| Formula | System | Functional | Remark | Quadrupole coupling constant C_Q of ¹¹⁵In [MHz] |
|---|---|---|---|---|
| amorphous InGaZnO4 (cooled at 270 K/ps) | In atom (bonded to 4 O; to 5 O without the defect; 2.65 Å from the defect) at an O vacancy (charge +2; the missing O was bonded to 2 In and 1 Ga; nearest metals In at 2.6 Å, In at 2.6 Å, Zn at 2.8 Å, In at 2.9 Å and Ga at 3.1 Å) | LAK on r2SCAN geometries | such values missed their lab check, which had only other elements; a learned potential made the glass | 526 |